DFT results

r²SCAN+rVV10 gives a Cu2HgSiTe4(110)/lead sesquioxide (10-1) junction an interfacial work of separation of 0.71 J/m^2, a closest atomic contact across the interface of 1.84 angstrom and a dipole potential step across the interface of -0.20 eV. r²SCAN+rVV10 predicts that I-42d AgInSe2(103) on I-42d AgAlTe2(103), fit 3 has an interfacial work of separation of 1.24 J/m^2, a minimum atom–atom separation across the interface of 2.40 angstrom and a potential energy step across the interfacial dipole layer of -0.28 eV. r²SCAN+rVV10 gives a scandium digermanide (010)/calcium hydride (011) junction (remark: this method failed a lab check: work of separation) an interfacial work of separation of 1.16 J/m^2. r²SCAN+rVV10 gives a holmium(0001)/yttrium dodecaboride (111) junction an interfacial work of separation of 4.58 J/m^2, a closest atomic contact across the interface of 2.35 angstrom and a work function difference (Ho minus YB12) of -1.73 eV. r²SCAN with HSE06 band edges gives a film of La4Rh3 on Cd2SeTe(001) (remark: this method failed its lab check) an n-type Schottky barrier height of -0.32 eV and a p-type Schottky barrier height of 1.42 eV. r²SCAN+rVV10 gives the delafossite-type PdCoO2(01−12)–ruthenium(0001) interface an interfacial work of separation of 2.72 J/m^2, a min(W_sep, 2γ_metal) of 2.72 J/m^2, a contact angle (CA) of 99 degrees and an interface distance d_int of 1.90 angstrom. r²SCAN+rVV10 gives a NdZn(100)/strontium metatantalate (001) junction a closest atomic contact across the interface of 2.36 angstrom and a dipole potential step across the interface of -0.16 eV. r2SCAN predicts that NiAl(001) film on GaAs(001) substrate, Mg on the Ga site at the interface (0.78×10¹⁴ cm⁻²) (remark: an idealized interface; this method failed its lab check on Si and Ge) has a change in electron barrier height upon doping of 0.11 eV.